Calculated properties

orthorhombic ordered Cd₀.₅Zn₀.₅S (Ima2), (100) biaxial strain, ε = -3% by r2SCAN → lattice constant a 8.203 Å, lattice constant b 7.764 Å, lattice constant c 10.90 Å, density 4.630 g/cm³, mean distance to the nearest neighbour 2.359 Å, shortest distance from S to its first shell of neighbours 2.288 Å
alpha-PbO2-type O₂Sn, -1.5% [100] uniaxial strain by r2SCAN → static permittivity 11.6 [measured: unstrained O2Sn (cassiterite, P42/mnm): static permittivity = 14 (natural mineral, dielectric-liquid separation method)]